First-principles data

formula & space group & case & theory & result \\
\hline
TeOF2 & Pca21 & N substituting for O, 25% N & r2SCAN+D3(BJ) & net spin moment of the cell 1 μB; largest spin moment on one atom 0.329 μB \\
GaAl3P2As2 & P3m1, #156 & - & PET-MAD-S 1.6 (machine-learned potential) & volume 21.7 Å³/atom \\